Calculated properties

Task: estimate the r²SCAN result for Ta<sub>3</sub>Ru<sub>4</sub>Cu(011) [Pmmm].
Answer: work function φ 4.0 eV

Task: estimate the r²SCAN result for Ni<sub>5</sub>Ru<sub>2</sub>(100) [C2/c].
Answer: work function φ 4.4 eV

Task: estimate the GGA-PBEsol result for YCu<sub>2</sub>Ge<sub>2</sub>(103) [I4/mmm].
Answer: work function φ 4.1 eV

Task: estimate the r²SCAN result for Heusler Co<sub>2</sub>ZrSn(331).
Answer: work function φ 3.7 eV

Task: estimate the r²SCAN result for the (0001) surface of Ti3Ni4Zn [R-3m].
Answer: work function φ 4.6 eV

Q: What does r²SCAN give for LiNi<sub>2</sub>Si(210) [Fm-3m] (non-spin-polarized)?
A: The work function φ is 3.8 eV.

Q: What does r²SCAN give for Sc<sub>5</sub>Ge<sub>4</sub>(100) [Pnma]?
A: The work function φ is 3.7 eV.

Q: What does r²SCAN give for the (116) surface of YAgIn2 [I4/mmm]?
A: The work function φ is 3.8 eV.

Q: What does r²SCAN give for MnNi<sub>6</sub>Ge(110) [Fm-3m]?
A: The work function φ is 4.4 eV.

Task: estimate the LDA result for Ti<sub>2</sub>NbBi(112) [P4<sub>2</sub>/mmc].
Answer: work function φ 3.9 eV

Q: What does r²SCAN give for Sc<sub>2</sub>SnP(10-14) [R-3m]?
A: The work function φ is 3.6 eV.

Task: estimate the r²SCAN result for Zr<sub>4</sub>N(111) [P2/m].
Answer: work function φ 3.2 eV